Simulation summary

Ga2SiPo (space group I-42d); r2SCAN+rVV10; density 5.85 g/cm³; energy above competing phases 54 meV/atom; cohesive energy 3.40 eV/atom
RbZnBrCl2 (space group Pnma); r2SCAN+rVV10; density 3.45 g/cm³; energy above competing phases 21 meV/atom; cohesive energy 3.00 eV/atom
Li5Ir4F (space group P2/m); r2SCAN+rVV10; density 10.98 g/cm³; energy above competing phases 180 meV/atom; cohesive energy 4.58 eV/atom; states at Fermi level 0.37 per eV per atom
KSnSb (space group R-3m); r2SCAN+rVV10; density 4.30 g/cm³; energy above competing phases -37 meV/atom; cohesive energy 2.82 eV/atom
NaBiSnB12C7N12H16 (space group P1); r2SCAN+rVV10; density 2.50 g/cm³; energy above competing phases 34 meV/atom; cohesive energy 5.38 eV/atom
Ba2PI (space group R-3m); r2SCAN+rVV10; density 4.50 g/cm³; energy above competing phases -84 meV/atom; cohesive energy 4.07 eV/atom [observed: density 4.48 g/cm³ (anti-α-NaFeO2 type)]
Mg2InSbTe2 (space group P3m1); r2SCAN+rVV10; density 4.40 g/cm³; energy above competing phases 38 meV/atom; cohesive energy 3.06 eV/atom
Ca2BiO (space group I4/mcm); rev-vdW-DF2; density 5.14 g/cm³; energy above competing phases 92 meV/atom; states at Fermi level 0.12 per eV per atom